Calculated properties

r²SCAN predicts that Ni$_{16}$Ta$_6$Ge$_7$ [Fm$\bar{3}$m] has a bulk modulus B$_0$ of 228 GPa.
r2SCAN+rVV10 predicts that BaYTe2F [P4/mmm] has a bulk modulus B$_0$ of 51 GPa.
r²SCAN predicts that Hf$_4$CN$_3$ [Pm$\bar{3}$m] has a bulk modulus B$_0$ of 275 GPa.
r2SCAN+rVV10 predicts that LuRbSe$_2$ [R$\bar{3}$m] has a bulk modulus B$_0$ of 44 GPa.
r²SCAN predicts that Nb$_3$HfC$_4$ [Cmmm] has a bulk modulus B$_0$ of 296 GPa.
r²SCAN predicts that HfPd5Al4 [P4/mmm] has a bulk modulus B$_0$ of 167 GPa.
r²SCAN predicts that Al$_4$Cu$_3$Ru [P4/mmm] has a bulk modulus B$_0$ of 156 GPa.
r²SCAN predicts that LiO$_8$ [R$\bar{3}$m] has a bulk modulus B$_0$ of 20 GPa.
r²SCAN predicts that InCrZrS3 [Cmcm] has a bulk modulus B$_0$ of 43 GPa.
r²SCAN predicts that Hf10Ga6N [P-31m] has a bulk modulus B$_0$ of 138 GPa.
r2SCAN+rVV10 predicts that NiS$_6$F$_2$ [C2/m] has a bulk modulus B$_0$ of 24 GPa.
r2SCAN+rVV10 gives Cs$_2$Se$_3$ [Cmc2$_1$] a bulk modulus B$_0$ of 15 GPa.